DFT results

Within r2SCAN+U+rVV10, the vanadium molybdenum oxide VMoO5 in P4/n, no. 85 is found to have a high-frequency edge of the phonon DOS of 1035 cm^-1, a highest zone-center longitudinal optical phonon frequency of 1006 cm^-1, a phonon band centre of 412 cm^-1, a Debye temp. (from avg. phonon frequency) of 791 K, a largest phonon band gap of 341 cm^-1 and an E_ZPE of 76.7 meV per atom. the magnesium zinc cobalt oxide Mg14ZnCoO16 in P4/mmm, no. 123 was studied in r2SCAN+U, where its high-frequency edge of the phonon DOS equals 687 cm^-1, its highest zone-center longitudinal optical phonon frequency equals 684 cm^-1, its phonon band centre equals 386 cm^-1, its Debye temp. (from avg. phonon frequency) equals 740 K, its largest phonon band gap equals 0 cm^-1 and its E_ZPE equals 71.8 meV per atom.